Simulation summary

hexagonal CaAuGe (P6̄2m) by DFT (PBEsol) -> calculated band gap 0.00 eV
orthorhombic Ag₅CuSn₂ (Pmm2), uniaxial strain ε = -2.4% along [100] by PET-MAD-S 1.6 (machine-learned potential) -> volume 18.0 Å³ per atom